Calculations on a cubic SrHg(100)/monoclinic As$_2$Te$_3$(100) junction with r²SCAN+rVV10 yield a minimum interfacial distance of 3.00 Å.
Calculations on P-6m2 WC(10-10) on Pmna PdP2O6(010) with r²SCAN+rVV10 yield a minimum interfacial distance of 2.31 Å.
With r²SCAN+rVV10, we obtain for Fm-3m NdSb(100) on I4/mmm Ba2ZrO4(001) a minimum interfacial distance of 2.17 Å and an interfacial dipole energy of 2.75 eV.
With r²SCAN+rVV10, we obtain for an orthorhombic Pt$_3$Ge$_2$(100)/hexagonal SrAgP(0001) junction a minimum interfacial distance of 2.31 Å and an interfacial dipole energy of 0.47 eV.
With r²SCAN+rVV10, we obtain for a face-centered cubic Rh(110)/MgAgAs-type HoAuSn(110) junction a minimum interfacial distance of 2.62 Å and an interfacial dipole energy of 0.46 eV.
With r²SCAN+rVV10, we obtain for a hexagonal Ti(10$\bar{1}$1)/tetragonal PbTiO$_3$(100) junction a minimum interfacial distance of 1.96 Å and an interfacial dipole energy of 0.48 eV.
With r²SCAN+rVV10, we obtain for a face-centered cubic Pt(100)/tetragonal In$_2$S$_3$(001) junction a minimum interfacial distance of 2.30 Å and an interfacial dipole energy of 1.09 eV.
With r²SCAN+rVV10, we obtain for a cubic MgAg(110)/rhombohedral Sb$_2$Te$_3$(0001) junction a minimum interfacial distance of 2.79 Å and an interfacial dipole energy of -0.13 eV.
With r²SCAN+rVV10, we obtain for a cubic Sr$_3$SnO(111)/trigonal BiPO$_4$(0001) junction a minimum interfacial distance of 2.42 Å and an interfacial dipole energy of -1.90 eV.
With r²SCAN+rVV10, we obtain for a tetragonal Ta$_5$Si$_3$(110)/rhombohedral Ba$_2$NF(0001) junction a minimum interfacial distance of 2.03 Å and an interfacial dipole energy of 1.60 eV.
With r²SCAN+rVV10, we obtain for a body-centered cubic Nb(110)/rhombohedral RhF$_3$(10$\bar{1}$1) junction a minimum interfacial distance of 2.11 Å and an interfacial dipole energy of -0.94 eV.
With r²SCAN+rVV10, we obtain for a face-centered cubic Ag(100)/orthorhombic Te$_2$SO$_7$(010) junction a minimum interfacial distance of 2.52 Å and an interfacial dipole energy of -0.37 eV.